Simulation summary

With HSE06+D3(BJ)//r2SCAN+rVV10, we obtain for a 6-atom Ag cluster on Si(111), with one CH3 on each top Si atom (lowest form found, unreacted with the surface) (remark: the same calculation in r2SCAN+rVV10 missed its lab check) a binding energy per atom relative to isolated adatoms (positive = bound) of 1.30 eV, a per-atom atomization energy of the supported cluster, to free atoms and the bare surface of 1.55 eV and an E_4 + E_2 − E_N (adsorbed clusters, N the total number of atoms) of 2.14 eV.